Calculated properties

crystal	case	functional	remark	segregation energy from an interstitial site in bulk Rh (negative if bound) (most stable site) [eV]
O at the Rh/TiN coincidence phase boundary with (111) planes facing each other and Ti-terminated TiN	solute coverage 1 atom per 1.00 nm², 16:13 coincidence cell, 13.9° rotation, TiN strained -0.4% and -0.4%	DFT (PBEsol)	not checked against measurements; an idealized interface, with no sites tried inside the TiN	-2.91
carbon at the Σ9 (114)[1-10] symmetric tilt grain boundary in fcc rhodium	1 solute atom per 1.23 nm²	RPBE	the same calculation in r2SCAN missed its lab check	-0.45